Simulation summary

Crystal & Space group & Theory & Result \\
\hline
MnB₄ & Pnnm, orthorhombic & r²SCAN & net magnetic moment 0.00 μB/atom \\
SnAl₃Ba & I4mm, tetragonal & r²SCAN & shear modulus 29 GPa; Young's modulus 73 GPa \\
FeNb₈Ti₇C₁₆ & P-1, triclinic & r²SCAN & volume 10.7 Å³/atom \\
AlV₂B₆ & P6/mmm, hexagonal & r²SCAN & density 4.46 g/cm³; energy above competing phases 30 meV/atom; states at Fermi level 0.27 per eV per atom \\